DFT results

DFT (r2SCAN) run on LaPdZn in Pnma, +2% uniaxial strain along [001], other dimensions held finished: nearest-neighbor distance averaged over all atoms = 2.806 angstrom, shortest bond length from Zn to its first coordination sphere = 2.712 angstrom, distance from Zn to its farthest first-shell neighbor = 2.827 angstrom
DFT (r2SCAN) run on NiPt2Fe in No. 123, +2.25% shear, axes [110] and [001] finished: nearest-neighbor distance averaged over all atoms = 2.630 angstrom, shortest bond length from Ni to its first coordination sphere = 2.630 angstrom, distance from Ni to its farthest first-shell neighbor = 2.726 angstrom
DFT (r2SCAN) run on Al4P3Bi in No. 121, at the lattice parameters of Ga4P3Bi finished: nearest-neighbor distance averaged over all atoms = 2.411 angstrom, average Al-site bond length (4 nearest neighbors) = 2.456 angstrom
DFT (r2SCAN) run on Bi5InSr2 in No. 65, +2.25% shear, axes [100] and [010] finished: nearest-neighbor distance averaged over all atoms = 3.474 angstrom, shortest bond length from Sr to its first coordination sphere = 3.494 angstrom, distance from Sr to its farthest first-shell neighbor = 3.682 angstrom
DFT (r2SCAN) run on WV3Si2C6 in No. 156, at the lattice parameters of Nb3WSi2C6 finished: nearest-neighbor distance averaged over all atoms = 1.991 angstrom, average V-site bond length (4 nearest neighbors) = 2.024 angstrom
DFT (r2SCAN) run on Sc4CAs2 in No. 139, at the lattice parameters of Sc4CSb2 finished: nearest-neighbor distance averaged over all atoms = 2.478 angstrom, average As-site bond length (9 nearest neighbors) = 3.088 angstrom
DFT (r2SCAN) run on Pd3In in Fm-3m, on the lattice of Pd3Al finished: nearest-neighbor distance averaged over all atoms = 2.669 angstrom, average In-site bond length (8 nearest neighbors) = 2.669 angstrom
DFT (r2SCAN) run on Al7N3Sb2As2 in No. 1, at the lattice parameters of Ga7N3Sb2As2 finished: nearest-neighbor distance averaged over all atoms = 2.164 angstrom, mean first-shell distance at the Al site = 2.133 angstrom
DFT (r2SCAN) run on NbTa4CrB6 in No. 10, at the lattice parameters of CrTa4NbC6 finished: nearest-neighbor distance averaged over all atoms = 2.184 angstrom, average B-site bond length (6 nearest neighbors) = 2.218 angstrom
DFT (r2SCAN) run on ordered PbMg0.5Zn0.5S2 in No. 47, at the lattice parameters of Pb2MgZnSe4 finished: nearest-neighbor distance averaged over all atoms = 2.916 angstrom, average S-site bond length (6 nearest neighbors) = 2.929 angstrom
hybrid DFT (HSE06) run on Ba2LaTaO6 in R-3, +1.5% uniaxial strain along [1-100], other dimensions held finished: nearest-neighbor distance averaged over all atoms = 2.189 angstrom, shortest bond length from O to its first coordination sphere = 2.003 angstrom, distance from O to its farthest first-shell neighbor = 2.008 angstrom
DFT (r2SCAN) run on ordered KTa0.5Nb0.5O3 in No. 8, uniaxial [001] strain of +2%, laterally clamped finished: nearest-neighbor distance averaged over all atoms = 2.085 angstrom, shortest bond length from O to its first coordination sphere = 1.880 angstrom
DFT (r2SCAN) run on SnZnY in No. 194, (0001) plane strained biaxially by +1%, remaining dimensions unchanged finished: nearest-neighbor distance averaged over all atoms = 2.855 angstrom
hybrid DFT (HSE06) run on Ti2RuNiBi2 in I-42d, +1.6% biaxial strain in the (001) plane, other dimensions held finished: nearest-neighbor distance averaged over all atoms = 2.618 angstrom, shortest bond length from Bi to its first coordination sphere = 2.614 angstrom, distance from Bi to its farthest first-shell neighbor = 3.123 angstrom
DFT (r2SCAN) run on Cr3V3Ge2 in No. 155, (0001) plane strained biaxially by +1.6%, remaining dimensions unchanged finished: nearest-neighbor distance averaged over all atoms = 2.406 angstrom, shortest bond length from Cr to its first coordination sphere = 2.340 angstrom, distance from Cr to its farthest first-shell neighbor = 2.897 angstrom
DFT-PBEsol run on FePt6Ni in P4/mmm, +4.5% biaxial strain in the (001) plane, other dimensions held finished: nearest-neighbor distance averaged over all atoms = 2.773 angstrom, shortest bond length from Fe to its first coordination sphere = 2.771 angstrom, distance from Fe to its farthest first-shell neighbor = 2.838 angstrom